{"formula": "trigonal Nb2 S5 Se3 Ta2", "sg": "P3m1", "case": "at 3 gigapascals", "xc": "r²SCAN+D3(BJ)", "density of states within about 0.4 eV of the Fermi level [states/eV per atom]": 0.479}